Computed values

amorphous multicomponent oxide with In, Ga and Zn cations in a mole ratio of 2:1:2, O atom (bonded to 1 In, 1 Ga and 1 Zn; 3.83 Å from the defect) at an O vacancy holding one H (charge +1; as H on metal; the missing O was bonded to 1 In and 3 Zn; nearest metals Zn at 1.9 Å, Zn at 2.3 Å, Zn at 2.5 Å, In at 2.8 Å and Zn at 3.8 Å); HSE06 on r²SCAN geometries (remark: such values missed their lab check; a learned potential made the glass); ¹⁷O quadrupole coupling constant (C_Q): 4.59 MHz